Simulation summary

Al$_5$Ga$_3$N$_8$ (P1), P1 order with 50% unlike pairs by rev-vdW-DF2 → calculated bandgap 3.32 eV
CaCsP (P4/nmm) by r2SCAN → volume per atom 35.0 Å³/atom
Cd$_8$La$_2$SrBa$_5$ (I4/mmm), on the lattice of Ba5SrLa2In8 by PBEsol → DOS within ~0.4 eV of E$_F$ 0.852 states/eV per atom
Al$_2$B$_3$As$_3$Sb$_2$ (Imm2), +3% uniaxial strain along [010], other dimensions held by r2SCAN → nearest-neighbor distance averaged over all atoms 2.265 angstrom, minimum distance from Al to its nearest neighbors 2.438 angstrom, longest Al–X distance (X = first-shell neighbor) 2.597 angstrom